First-principles data

[BEEF-vdW on rescaled rev-vdW-DF2 geometries] substitutional Ta at a site 1.5 Å below the W(100) surface (remark: the same calculation in rev-vdW-DF2 missed its lab check on pure metals): Ta_W defect formation energy with chemical potentials from solid Ta and solid W = -0.26 eV, E_seg (vs. equivalent site 4.6 Å deep, negative when this site is preferred) = 0.00 eV